Computed values

At the DFT (r2SCAN) level, AlBeNi$_{3}$Si (P3m1) shows a ΔH$_{f}$ of -0.53 eV atom⁻¹. According to r2SCAN+rVV10, AlGaS$_{2}$ (R3m) has a shear modulus of elasticity of 23 GPa and an E of 56 GPa. According to revTPSS, Al$_{3}$IrTc (I4mm) has a calculated density of 8.91 g/cc and a DOS at the Fermi level of 0.69 per eV per atom. According to DFT (r2SCAN), Ba$_{4}$SrO$_{9}$ (I4/mmm) has an atomic volume of 16.8 A^3/atom. According to DFT (r2SCAN), trigonal Ce8BiTh3O24 (No. 164) (remark: the magnetic order is undecided) has a max. atomic moment of 0.13 Bohr magnetons and a spontaneous magnetization of 0.02 T. According to DFT (r2SCAN), LiLaPd6B (P4/nmm) has a bulk modulus K of 130 GPa. At the the study of doping limits (r2SCAN+rVV10, against HSE06's band edges) level, BeZnHgTe$_{3}$ (C222$_{1}$) shows a p-type doping limit above the VBM of -0.55 eV and a CBM energy minus n-type Fermi-level pinning energy of 0.77 eV. At the DFT (r2SCAN) level, GeTa$_{2}$O$_{6}$ (P-1) shows a calculated density of 7.76 g/cc, an energy relative to competing phases of 21 meV/atom and an E$_{coh}$ per atom of 6.78 eV atom⁻¹. At the DFT (r2SCAN) level, CuPd$_{2}$ (Immm) shows a net spin moment of 0.00 μB per atom. At the r2SCAN+rVV10 level, Cd14SnSe16 (Cm) shows a ΔH$_{f}$ of -0.67 eV atom⁻¹. At the DFT (r2SCAN) level, Ca$_{3}$As$_{2}$S$_{6}$ (P-1) shows an energy separation to the next conduction band at the CBM of 0.53 eV, a minimum splitting between the top two valence bands near the VBM of 0.68 eV, a smallest principal effective mass of holes of 0.63 m_e, a hole effective mass in the heaviest direction of 1.53 m_e, a magnitude of the exchange splitting of the valence band edge of 0.00 eV and a separation ΔE between the top valence band and the next lower band at the hole band edge of 0.79 eV. According to DFT (r2SCAN), Au$_{4}$Zr$_{9}$C$_{6}$ (R-3m) has a ΔH$_{f}$ of -0.83 eV atom⁻¹.